r2SCAN predicts that a neutral Si vacancy (10-fold site) in HfTiSi4 [F222] (36-atom cell) has a density of states within about 0.4 eV of the Fermi level of 0.383 states/eV per atom. LDA gives Pb substituting for Ga in zinc-blende GaSb [F-43m] (1 in 16) (remark: doubtful: it includes the strain energy of another functional's geometry) a substitution energy of 0.94 eV. MACE-MPA-0 (machine-learned potential) gives CuPt-type InGaP<sub>2</sub> a volume of 23.9 Å³ per atom. PBE predicts that monoclinic GeSi<sub>5</sub> [C2/m] has a shear modulus (Hill average) of 60.03 GPa, a Young's modulus (Hill average) of 145.4 GPa, a Poisson's ratio (Hill average) of 0.211, a Vickers hardness (empirical estimate) of 9.064 GPa, a longitudinal speed of sound in a polycrystal of 7.632 km/s and a transverse speed of sound in a polycrystal of 4.617 km/s. r2SCAN predicts that the neutral Cu interstitial in monoclinic Ag<sub>2</sub>Te (24-atom cell) has a density of states within about 0.4 eV of the Fermi level of 0.124 states/eV per atom. PBEsol predicts that the (11-20) surface plane of trigonal indium gallium aluminum antimonide (InGaAlSb<sub>3</sub>) [P3m1] (6.6 Å film) (remark: doubtful) has a work function of 4.72 eV. PBEsol gives orthorhombic strontium zinc antimonide (Sr<sub>3</sub>Zn<sub>4</sub>Sb<sub>4</sub>) [Immm] (remark: without LO-TO splitting) a top optical phonon of 152 cm⁻¹. LAK predicts that monoclinic Bi<sub>4</sub>S<sub>4</sub>BrCl<sub>3</sub> [Pm] has a theoretical band gap of 2.41 eV. PBE gives monoclinic SnSi<sub>5</sub>Ge<sub>6</sub> [Cm] a theoretical band gap of 0.30 eV. PBE predicts that the (110) surface plane of titanium nitride (TiN) (6.0 Å film) has a surface energy of 2.71 J/m². r2SCAN predicts that the (010) surface of WMoO4 [Cmmm] (10.5 Å film) has a work function of 5.11 eV. PBEsol predicts that α-TiPt (100) (11.4 Å film) has a mean distance to the nearest neighbour of 2.647 Å, a distance between the film's outermost nuclei of 9.272 Å and a shortest distance between two atoms of 2.596 Å. LDA gives the (10-10) surface plane of rhombohedral lead cadmium telluride (PbCdTe<sub>2</sub>) [R-3m] (7.8 Å film) (remark: doubtful: it includes the strain energy of another functional's geometry) a surface energy of 0.41 J/m². PBEsol gives cubic Si<sub>5</sub>C<sub>3</sub> [P-43m] a volume of 12.5 Å³ per atom. PBEsol+D3(BJ) predicts that alpha-Bi (11-20) (11.5 Å film) (remark: doubtful: it includes the strain energy of another functional's geometry) has a surface energy of 0.71 J/m². Measurements on Bi (phase not stated) find a mean surface energy of 0.501 J/m² (509 to 518 K). LDA gives the (11-20) surface plane of rhombohedral scandium cadmium indium oxide (ScCdInO<sub>4</sub>) [R3m] (8.5 Å film) an electron affinity of 4.16 eV.